When the S_Co defect 0.1 Å beneath the Co/Si-terminated (100) surface of CoSi (S shifts off the site during geometry optimization) is calculated with RPBE on rescaled rev-vdW-DF2 geometries (remark: the same calculation in rev-vdW-DF2 missed its lab check on pure metals; metastable, as the impurity lies lower away from the site), the segregation energy (from the like site 4.3 Å deep, negative if this site is favored) is -4.49 eV.
We ran HSE06 on r²SCAN geometries on Si substituting for C at the (110) antiphase boundary in cubic SiC (F-43m, #216) (with an in-plane translation away from the ideal structure, q = 0) (remark: not checked against measurements; the reference site may not be converged) and found that its segregation energy (on the site nearest the fault plane, negative if bound) is -2.564 eV.
We ran PBEsol on r²SCAN geometries on Pt_Ru at the (111) CTB in cubic Ru (Fm-3m, #225) (remark: not checked against measurements; the reference site may not be converged) and found that its segregation energy (on the site nearest the fault plane, negative if bound) is 0.283 eV and its segregation energy (on the lowest site near the fault, negative if bound) is -0.031 eV.
We ran PBEsol on r²SCAN geometries on Fe_Cu at the (111) CTB in cubic Cu (Fm-3m, #225) (remark: not checked against measurements) and found that its segregation energy (on the site nearest the fault plane, negative if bound) is 0.049 eV and its segregation energy (on the lowest site near the fault, negative if bound) is -0.003 eV.